Formula, Space group, System, Functional, Remark, Result
amorphous InGaZnO4 (cooled at 270 K/ps), -, "O atom (bonded to 1 In, 1 Ga and 2 Zn; 2.76 Å from the defect) at an O vacancy (charge +2; the missing O was bonded to 1 In and 2 Ga; nearest metals Ga at 2.1 Å, In at 2.2 Å, Ga at 2.4 Å, Zn at 3.0 Å and Ga at 3.0 Å)", LAK on r2SCAN geometries, such values missed their lab check; a learned potential made the glass; includes a lasting rearrangement of the glass, quadrupole coupling C_Q of ¹⁷O -3.49 MHz
Ni2H, P-3m1, -, RPBE//rev-vdW-DF2, not checked against measurements, harmonic free energy of formation at 200 °C (from solid Ni and H2 gas at 1 bar) 0.137 eV/atom; harmonic free energy of formation at 300 °C (from solid Ni and H2 gas at 1 bar) 0.156 eV/atom; harmonic free energy of formation at 400 °C (from solid Ni and H2 gas at 1 bar) 0.176 eV/atom
Si–O bond cleavage in Si(OSiH3)2(OCH3)-OSiH3 (a cluster model of SiO2) by HF in aqueous solution, -, "3 further explicit waters, etchant at 1 mol/L, associative path", ωB97M-V/C-PCM//B3LYP-D4, this method missed its lab check; the change with temperature is unreliable, "log10 of the Eyring rate per bond in s⁻¹ (80 °C, 1 mol/L of etchant) 0.5"
bond-switching model of amorphous SiO2 at normal density, -, one CH4 molecule, r2SCAN+rVV10, not checked against measurements; the glass is a bond-switching model, "barrier to permeation (highest point of the easiest path through the glass, relative to the free gas, median over 5 cells) 1.32 eV; barrier to permeation with zero-point energy (highest point of the easiest path through the glass, relative to the free gas, median over 5 cells) 1.47 eV; barrier to diffusion (highest point of the easiest path through the glass, relative to the lowest site, median over 5 cells) 1.59 eV; barrier to diffusion with zero-point energy (highest point of the easiest path through the glass, relative to the lowest site, median over 5 cells) 1.70 eV"